Calculations on wolframite-type MnMoO₄ (space group #13) (biaxial ε_∥ = -0.75%, (001) plane) with PBEsol yield a theoretical VBM–CBM gap of 0.00 eV.
Calculations on orthorhombic ZnSiN2 (space group Pna21) (+1.8% shear strain between [100] and [010]) with HSE06 yield a theoretical VBM–CBM gap of 4.83 eV.
With PBEsol, we obtain for UBiTe (space group P4/nmm) (+1% biaxial strain in the (001) plane) a theoretical VBM–CBM gap of 0.00 eV.
Calculations on ZrSe2 (space group R-3m) with PBEsol0 yield a theoretical VBM–CBM gap of 1.55 eV. Experimentally, ZrSe2 (1T, P-3m1) has a band gap of 1.1 eV.